Computed values

formula	space group	case	method	result	observed
VOF	P21/c	-	r2SCAN+U	volumetric mass density 4.31 g/cm^3; signed distance to the hull of all other phases (positive above) 17 meV atom⁻¹	VOF (rutile, P42/mnm): density 4.46 g/cm³ (directly observed density)
BaTi5Al3	P2_1/m	-	r2SCAN meta-GGA	volumetric mass density 3.90 g/cm^3; signed distance to the hull of all other phases (positive above) 157 meV atom⁻¹; atomisation energy per atom 4.20 eV per atom; D(EF) 0.70 per eV per atom	-
YFe3	R-3m	-	r2SCAN meta-GGA	volumetric mass density 6.74 g/cm^3; signed distance to the hull of all other phases (positive above) 28 meV atom⁻¹; atomisation energy per atom 4.52 eV per atom; D(EF) 0.58 per eV per atom	-
Ag3As2	P2/m	no spin	r2SCAN+rVV10	volumetric mass density 8.25 g/cm^3; atomisation energy per atom 3.08 eV per atom; D(EF) 0.194 per eV per atom	-
ZnGeSiO5	Pc	-	r2SCAN meta-GGA	volumetric mass density 3.41 g/cm^3; atomisation energy per atom 5.19 eV per atom	-
Co3NiAlSi3	P1	-	r2SCAN meta-GGA	volumetric mass density 6.62 g/cm^3; signed distance to the hull of all other phases (positive above) 20 meV atom⁻¹; atomisation energy per atom 5.06 eV per atom; D(EF) 0.14 per eV per atom	-
KYGe2	Cmcm	no spin	r2SCAN meta-GGA	volumetric mass density 4.11 g/cm^3; atomisation energy per atom 3.77 eV per atom; D(EF) 0.174 per eV per atom	-
MgB2C2	Pbcn	-	r2SCAN+rVV10	volumetric mass density 2.46 g/cm^3; signed distance to the hull of all other phases (positive above) 22 meV atom⁻¹; atomisation energy per atom 6.17 eV per atom	-
Sn	P4_2/ncm	-	r2SCAN meta-GGA	volumetric mass density 5.43 g/cm^3; atomisation energy per atom 3.22 eV per atom	Sn (I41/amd): density 7304 kg/m³ (293 K), cohesive energy 3.12 eV per atom (heats of formation)
VAu3	Pm-3m	-	r2SCAN+rVV10	volumetric mass density 15.84 g/cm^3; atomisation energy per atom 4.09 eV per atom; D(EF) 0.655 per eV per atom	-
Mg2GeO4	P4122	no spin	r2SCAN+U	volumetric mass density 4.36 g/cm^3	Mg2GeO4 (olivine, Pnma): density 4.029 g/cm³ (single crystal, 298 K)
Au2HgAs2	C2/m	-	r2SCAN+rVV10	volumetric mass density 10.76 g/cm^3; atomisation energy per atom 2.94 eV per atom; D(EF) 0.039 per eV per atom	-